DFT results

Crystal; Case; Functional; Remark; Most stable coverage by energy per molecule (among 1.86, 2.48 and 3.73) [molecules/nm²]
bare monoclinic ZrO2(001); ordered monolayer of the carboxylic acid C11H5F17O2 (R-COOH → RCOO* + H*, R = 1H,1H,2H,2H-perfluorodecyl, H* on a surface anion); optB88-vdW on rev-vdW-DF2 geometries; "this kind of calculation missed its lab check; at one density or more, includes a rearrangement of the surface"; 1.86